Simulation summary

Compound & Space group & Theory & Result \\
\hline
Rh$_3$Al$_5$ & Fmm2 & DFT-r2SCAN & density of electronic states g(E) within roughly 0.2 eV on either side of the Fermi level 0.377 states/eV per atom \\
FrScO$_2$ & I-42d & r²SCAN0 & calculated E$_g$ 5.81 eV \\